Computed values

## (010)-oriented Os2P2NCl surface (space group Pc, monoclinic), d_slab = 5.6 Å
LDA results
ionisation energy: 5.01 eV

## (10-10)-oriented AlGa5N6 surface (space group P31m, trigonal), d_slab = 14.4 Å
HSE06@PBE results
ionisation energy: 6.78 eV

## 2H-plumbous iodide (space group P-3m1, trigonal), two-dimensional (2D) nanosheet, 1 monolayer
HSE06@PBE results
ionisation energy: 6.78 eV

## ilmenite-type ZnSnO3 (space group R-3), (0001) surface, 4.7 Å film
PBEsol results
ionisation energy: 6.77 eV

## (10-10)-oriented hexagonal gallium mononitride surface, d_slab = 5.6 Å
LDA results
ionisation energy: 6.08 eV
observed: GaN (P63mc): ionisation energy 7.5 eV (p-type; sum of electron affinity and band gap)

## BiPO4 (bismuth orthophosphate) (space group Cmcm, orthorhombic), (001) surface plane, d_slab = 10.8 Å
HSE06@PBE results
ionisation energy: 8.36 eV

## WSSe (space group Pm), sheet, 2 layers
PBE results
remark: doubtful
ionisation energy: 4.95 eV

## ZrV2O6H2, neutral v_V center in a sheet, 33 atoms per supercell
HSE06 results
remark: doubtful
ionisation energy: 7.09 eV